Computed values

When the Au2 Ni1 Zn2 (001) surface in C2/m, #12 (5.3 Å slab) is calculated with vdW-DF2 (remark: doubtful: it includes the strain energy of another functional's geometry), the surface energy is 0.2 J/m2.